Simulation summary

## gaseous SiClBr3, name: tribromochlorosilane
ωB97M-V//ωB97X-D3(BJ) results
Br 4p share of the extra electron's orbital in the relaxed anion: 45 %
Si 3s share of the extra electron's orbital in the relaxed anion: 30 %
Si 3p share of the extra electron's orbital in the relaxed anion: 16 %
root-mean-square radius of the extra electron's orbital in the relaxed anion: 2.4 Å

## gaseous CF2ClBr, name: bromochlorodifluoromethane
ωB97M-V//ωB97X-D3(BJ) results
Br 4p share of the extra electron's orbital in the relaxed anion: 53 %
C 2p share of the extra electron's orbital in the relaxed anion: 16 %
C 2s share of the extra electron's orbital in the relaxed anion: 14 %
Cl 3p share of the extra electron's orbital in the relaxed anion: 7 %
F 2p share of the extra electron's orbital in the relaxed anion: 6 %
share of the extra electron's orbital in the relaxed anion that lies outside the free atoms' occupied shells: 4 %

## gaseous POBr3, name: tribromooxophosphorus
ωB97M-V//ωB97X-D3(BJ) results
Br 4p share of the extra electron's orbital in the relaxed anion: 61 %
P 3s share of the extra electron's orbital in the relaxed anion: 23 %
P 3p share of the extra electron's orbital in the relaxed anion: 8 %
root-mean-square radius of the extra electron's orbital in the relaxed anion: 2.5 Å

## gaseous SiOBr, name: bromooxosilicon
ωB97M-V//ωB97X-D3(BJ) results
Br 4p share of the extra electron's orbital in the relaxed anion: 32 %
O 2p share of the extra electron's orbital in the relaxed anion: 25 %
Si 3s share of the extra electron's orbital in the relaxed anion: 25 %
Si 3p share of the extra electron's orbital in the relaxed anion: 13 %
share of the extra electron's orbital in the relaxed anion that lies outside the free atoms' occupied shells: 4 %
root-mean-square radius of the extra electron's orbital in the relaxed anion: 2.1 Å

## gaseous SnHBr3, name: tribromohydridotin
ωB97M-V//ωB97X-D3(BJ) results
Br 4p share of the extra electron's orbital in the relaxed anion: 47 %
Sn 5s share of the extra electron's orbital in the relaxed anion: 28 %
Sn 5p share of the extra electron's orbital in the relaxed anion: 18 %
root-mean-square radius of the extra electron's orbital in the relaxed anion: 2.5 Å

## gaseous GeF2Br2, name: dibromodifluorogermane
ωB97M-V//ωB97X-D3(BJ) results
Br 4p share of the extra electron's orbital in the relaxed anion: 49 %
Ge 4s share of the extra electron's orbital in the relaxed anion: 30 %
Ge 4p share of the extra electron's orbital in the relaxed anion: 10 %
F 2p share of the extra electron's orbital in the relaxed anion: 7 %
root-mean-square radius of the extra electron's orbital in the relaxed anion: 2.4 Å